First-principles data

TaCu2Al [P4mm] by r²SCAN -> cell length a 2.832 Å, unit-cell parameter c 6.905 Å
strontium orthogermanate [No. 139] by GGA-PBEsol -> cell length a 3.833 Å, unit-cell parameter c 12.26 Å